Computed values

* Al2SbAs in No. 115, Zn_i, chemically ordered alloy: DD-RSH-CAM distance from the Zn atom to its nearest neighbour, As (charge +2) 2.57 Å, distance from the Zn atom to its nearest neighbour, Al (charge +1) 2.75 Å, distance from the Zn atom to its nearest neighbour, Al (charge 0) 2.72 Å
* Ga7AlAs8 in F-43m, Zn on Al's site, an ordered alloy: DD-RSH-CAM distance from the Zn atom to its nearest neighbour, As (charge -1) 2.45 Å, displacement of the Zn atom from the lattice site (charge -1) 0.00 Å